When interstitial H in YPdPb (P-62m) is calculated with BEEF-vdW, the binding energy for single-H insertion is 0.24 eV, the change in cell volume induced by one extra hydrogen atom is 2.6 Å3 and the M_tot(host cell + one H atom) − M_tot(host cell) is 0.00 μ_B.

When the (010) surface of Sn9TiO20 (C2/m) is calculated with r2SCAN, the surface energy per unit area is 1.26 J/m^2.

When ErBiTe3 (R3m) is calculated with r²SCAN+rVV10, the average volume per atom is 34.2 Å3/atom.

We ran r2SCAN on the (312) surface of NiCo4 (I4/m) and found that its vacuum work function is 4.44 eV.

We ran r2SCAN on AlCu6Li3 (P21/m) and found that its E_surf for the lowest-energy termination of the most easily formed face is 0.62 J/m^2 and its WF of the most easily formed facet in its most stable termination is 2.67 eV.

We ran r2SCAN on SiS4O14 (P21/c) and found that its compression modulus is 4 GPa.

We ran r2SCAN on Fe3W2Si (P63/mmc) and found that its volumetric mass density is 12.33 g/cm^3, its energy relative to competing phases is -8 meV per atom, its cohesion energy is 5.92 eV/atom and its density of states at the Fermi level is 0.51 per eV per atom.

We ran r²SCAN+rVV10 on CuNaTe (P4/nmm) and found that its volumetric mass density is 5.37 g/cm^3 and its cohesion energy is 3.16 eV/atom.

When Pd5LaGe3 (Cmcm) is calculated with r2SCAN, the volumetric mass density is 9.06 g/cm^3, the energy relative to competing phases is 56 meV per atom, the cohesion energy is 4.69 eV/atom and the density of states at the Fermi level is 0.39 per eV per atom.

When RbInTe (Cmcm) is calculated with HSE06+D3, the E_form is -0.76 eV/atom.

We ran r²SCAN+rVV10 on Bi2PbSr7O2 (I4/mmm) (non-spin-polarized) and found that its volumetric mass density is 5.96 g/cm^3 and its cohesion energy is 4.01 eV/atom.

When the (011) surface of MnP-type NiSi (Pnma) (no spin) is calculated with r2SCAN, the vacuum work function is 4.80 eV. Experiment gives NiSi (Pnma) a work function of 4.7 eV.